{"compound": "UK4S5", "space_group": "I4", "method": "r2SCAN+rVV10", "NN U–S separation [angstrom]": 2.51, "NN K–S separation [angstrom]": 3.08}